First-principles data

compound  space group  system  theory  result
Sr2AlNbO6  P4/mmm  P4/mmm order with 33% unlike pairs  HSE  calculated density 5.427 g/cm3; ⟨dNN⟩ 2.080 angstrom
UPdPt4  #216  -  GGA-PBEsol  calculated density 18.56 g/cm3; ⟨dNN⟩ 2.755 angstrom; a-axis lattice constant 7.383 angstrom; mean Pt-site bond distance (CN = 6) 2.610 angstrom
Fe3Co4Si  #139  -  GGA-PBEsol  calculated density 8.315 g/cm3; ⟨dNN⟩ 2.397 angstrom; a-axis lattice constant 3.894 angstrom; lattice parameter c 11.36 angstrom; mean Fe-site bond distance (CN = 8) 2.418 angstrom
AgInSn5  P4/mmm  -  r²SCAN  calculated density 7.121 g/cm3; ⟨dNN⟩ 3.198 angstrom; a-axis lattice constant 4.593 angstrom; lattice parameter c 9.023 angstrom; avg. 1NN shell distance (Sn site) 3.243 angstrom